First-principles data

Q: What does MACE-MPA-0 (machine-learned potential) give for a neutral C interstitial in Y3Au2Ag3 (P31m) (24-atom cell, from the pure elements)?
A: The formation energy is 2.04 eV.

Task: estimate the SCAN+rVV10 result for the point defect V_As^0 (site 2 of 2) in As4La8PSe3 (R-3m) (32-site supercell, all Δμ = 0 relative to the elemental phases) (remark: doubtful: it includes the strain energy of another functional's geometry).
Answer: formation energy 4.51 eV